Computed values

compound  space group  case  method  remark  result
Ti6CSb2  Fm-3m  (111) surface, 9.6 Å film  hybrid DFT (HSE06)  -  computed bandgap 0.00 eV
Ba4Au3  C2/m  -  r2SCAN+SOC  -  computed bandgap 0.00 eV
PuTa2Rh9  P-3m1  -  hybrid DFT (HSE06)  -  computed bandgap 0.00 eV
rhombohedral C5HfTa2V2  R3m  boron-for-carbon substitution (next to 3 Hf and 3 Ta), 1 out of 20  DFT-PBEsol  doubtful  energy of substitution 0.71 eV
VTe4  -  Mn substituting for V in a sheet, 1 in 4  hybrid DFT (HSE06)  doubtful: this k-mesh is coarse for a metal  workfunction 5.31 eV
monoclinic Ag2Au3In2  C2/m  (1 0 0) facet, 11.8 Å thick film  MACE-MPA-0 (machine-learned potential)  -  specific surface energy 0.55 J/m2
CsNaZnS2  -  (001) film, about 8 Å thick (on the ordered crystal's own axes), with Te for the outermost S  BLYP  -  electron affinity χ 2.43 eV
L12 Pd3Sn  Pm-3m  molybdenum-for-tin substitution, 1 out of 8  PET-OMat-S (machine-learned potential)  -  energy of substitution 2.08 eV
orthorhombic Ba2SiS4 (barium orthothiosilicate)  Ama2  -  DFT (r2SCAN)  -  formation energy per atom -1.84 eV/atom
TiIn  Pmma  -  DFT (r2SCAN)  -  cell length a 4.897 angstrom; lattice parameter b 3.020 angstrom; c 5.172 angstrom; crystal density 7.062 g/cm3; mean nearest-neighbour (NN) spacing 2.900 angstrom; shortest interatomic distance 2.894 angstrom
monoclinic CdHg2Te5Zn2  C2  (1 0 0) facet, 10.0 Å thick film  hybrid DFT (HSE06)  -  specific surface energy 0.40 J/m2
tetragonal Pt2RhZn3  P4/mmm  -  DFT-PBEsol  -  mean density of states in a window of roughly ±0.2 eV centred on EF 0.222 states/eV per atom; isotropic shear modulus μ (Hill approximation) 48.14 GPa; Young's modulus (Voigt–Reuss–Hill average) 133.9 GPa; elastic stiffness constant C11 221.9 GPa; elastic stiffness constant C12 210.8 GPa; elastic stiffness constant C13 176.3 GPa